Simulation summary

RPA, on RPBE's structures run on (0 0 1) WRu3Si2 surface [P4/mmm, tetragonal] finished: adsorption energy of CO in the RPA = -0.70 eV
RPA, on RPBE's structures run on ZrTi5N4 [C2/m], (100) surface finished: adsorption energy of CO in the RPA = -3.71 eV
RPA, on RPBE's structures run on CaRh6Si3As [P-6m2], (0001) surface, sites: 2 finished: adsorption energy of CO in the RPA = -2.16 eV
RPA, on RPBE's structures run on Ta4MoC4 [I4/m], (001) surface finished: adsorption energy of CO in the RPA = -1.70 eV
RPA, on RPBE's structures run on (01-12) Zr3N2 surface [R-3c, rhombohedral] finished: adsorption energy of CO in the RPA = -1.81 eV
RPA, on RPBE's structures run on (10-10) Zr5CuSb3 surface [P63/mcm, hexagonal] finished: adsorption energy of CO in the RPA = -1.94 eV
RPA, on RPBE's structures run on (0 1 0) YNiGa surface [Pnma, orthorhombic] finished: adsorption energy of CO in the RPA = -1.44 eV
RPA, on RPBE's structures run on (0 0 1) Pt4Si surface [P4/nmm, tetragonal] finished: adsorption energy of CO in the RPA = -1.30 eV
RPA, on RPBE's structures run on ZrSn2 [Fddd], (001) surface, sites: 2 finished: adsorption energy of CO in the RPA = -0.90 eV
RPA, on RPBE's structures run on (0 1 0) TaAl surface [Cmmm, orthorhombic] finished: adsorption energy of CO in the RPA = -1.56 eV
RPA, on RPBE's structures run on (1 1 1) HoFeC2 surface [Amm2, orthorhombic] finished: adsorption energy of CO in the RPA = -1.99 eV
the study of adsorption in the RPA (on RPBE's orbitals and r²SCAN's structures) run on (1 1 0) chalcopyrite MgSiP2 surface [I-42d, tetragonal], sites: 1 finished: adsorption energy of CO in the RPA = -0.43 eV
RPA, on RPBE's structures run on (11-20) CuSiPSe surface [R3m, rhombohedral], sites: 1 finished: adsorption energy of CO in the RPA = -0.35 eV
RPA, on RPBE's structures run on (1 1 0) ZB GaAs surface, sites: 1 finished: adsorption energy of CO in the RPA = -0.13 eV
RPA, on RPBE's structures run on (1 1 1) Nb3Ni surface [Pm-3n, cubic] finished: adsorption energy of CO in the RPA = -2.23 eV
RPA, on RPBE's structures run on (0001) Nb4GaC3 surface [P63/mmc, hexagonal] finished: adsorption energy of CO in the RPA = -1.83 eV
RPA, on RPBE's structures run on MoRu4Ga3 [I4/mmm], (001) surface, sites: 2 finished: adsorption energy of CO in the RPA = -0.96 eV
RPA, on RPBE's structures run on (0 1 0) Zr2Be2Pb surface [Cmmm, orthorhombic] finished: adsorption energy of CO in the RPA = -2.23 eV
RPA, on RPBE's structures run on (0 0 1) BaRh5Sb3 surface [Cmcm, orthorhombic] finished: adsorption energy of CO in the RPA = -1.93 eV
RPA, on RPBE's structures run on (0 0 1) RuAuBe2 surface [P4/mmm, tetragonal] finished: adsorption energy of CO in the RPA = -1.46 eV
RPA, on RPBE's structures run on (0 0 1) Hf3Co2Si3 surface [Cmcm, orthorhombic] finished: adsorption energy of CO in the RPA = -1.67 eV
RPA, on RPBE's structures run on (1 1 0) L21 Ni2TaGa surface finished: adsorption energy of CO in the RPA = -2.10 eV
RPA, on RPBE's structures run on SrCoGe3 [I4mm], (112) surface finished: adsorption energy of CO in the RPA = -1.67 eV
RPA, on RPBE's structures run on TiMoB2 [Amm2], (001) surface finished: adsorption energy of CO in the RPA = -3.36 eV